Simulation summary

compound; symmetry; case; method; V/N [Å³/atom]
ZnLa2Ca; P4/mmm; -1.6% biaxial strain in the (100) plane; PBEsol+D3(BJ); 28.2
AlGa2B6; R-3m; -; PBEsol; 9.0